First-principles data

According to DFT-r2SCAN, AgAs2In3Te2 (P-4m2) (strained +2.25% in shear between [001] and [100]) (remark: doubtful: the gap is so narrow that the bands may be crossed or inverted) has a computed bandgap of 0.04 eV.
According to PET-MAD-S 1.6 (machine-learned potential), Nb3W2 (I4/mmm) has a compression modulus of 151 GPa.
According to PBEsol+SOC, Cl6Na3Sc (R3) (using the Na3LuCl6 cell parameters) (remark: doubtful) has a conduction-band effective mass of 5.76 mₑ.
At the rev-vdW-DF2 level, GeH3Cl (Cmc21) (at 1 GPa) shows a conduction-band effective mass of 0.50 mₑ.
At the DFT-r2SCAN level, Y5N (R-3m) (-2.25% uniaxial strain along [1-100], other dimensions held) shows an avg. NN distance rNN of 2.942 Å, a shortest Y–X distance (X in the first shell) of 2.406 Å and a first-shell Y bond distance (max.) of 3.771 Å.
At the DFT-PBEsol level, CoFe6Mn2Ni3 (P4mm) (remark: doubtful) shows a net magnetization of 1.05 μB per atom.
According to DFT-r2SCAN, Al5IrNi3Ru (P4mm) ((001) biaxial strain, ε = +1%) has a DOS near EF (about ±0.2 eV) of 0.400 states/eV per atom and an average in-plane stress (σxx + σyy)/2 (tensile > 0) of 1.787 GPa.
According to vdW-DF, Mg2S3Sn (P3m1) has a computed bandgap of 1.25 eV.